Simulation summary

Task: estimate the GGA-PBE result for Ca6PAsCl6 in No. 123.
Answer: lowest zone-centre optic mode frequency (negative when imaginary) 60.48 cm-1, ε_∞ (isotropic average) 4.425 and orientationally averaged refractive index in the long-wavelength limit 2.103

Q: What does PET-OMat-S (machine-learned potential) give for Ga2PAs in No. 156 (-1% biaxial strain in the (10-10) plane)?
A: The lowest zone-centre optic mode frequency (negative when imaginary) is 58.34 cm-1.

Q: What does GGA-PBE give for Ga3AlAs4 in No. 115 (+1% biaxial strain in the (001) plane)?
A: The lowest zone-centre optic mode frequency (negative when imaginary) is 66.44 cm-1.

Task: estimate the PET-OMAD-S (machine-learned potential) result for La3Mo2N3O4 in No. 119.
Answer: lowest zone-centre optic mode frequency (negative when imaginary) -45.18 cm-1